ωB97M-V/SMD//B3LYP-D4 gives the first transition state for cleavage of the Si–Ge bond in the SiGe cluster model SiH<sub>2</sub>(GeH<sub>3</sub>)-GeH<sub>3</sub> by OH⁻ in aqueous solution (6 further explicit waters, etchant at 1 mol/L, associative path; at this point: Si-O forms) a bond order (Wiberg) of the Si–Ge linkage to the departing fragment of 0.98, an IAO atomic charge at the Si centre of 0.38 e, an IAO partial charge of the leaving germanium atom of 0.21 e and a Si-O Wiberg bond order (forming bond) of 0.18.

ωB97M-V/SMD//B3LYP-D4 gives the first intermediate for cleavage by aqueous F⁻ of the Si–Ge bond joining Si(GeH<sub>3</sub>)(SiH<sub>3</sub>)(OH) to GeH<sub>3</sub> in a SiGe cluster model (3 further explicit waters, etchant at 1 mol/L, associative path; at this point: adduct) a bond order (Wiberg) of the Si–Ge linkage to the departing fragment of 0.71, an IAO atomic charge at the Si centre of 0.86 e, an IAO partial charge of the leaving germanium atom of -0.02 e and a Wiberg bond index of the newly formed Si–F bond of 0.38.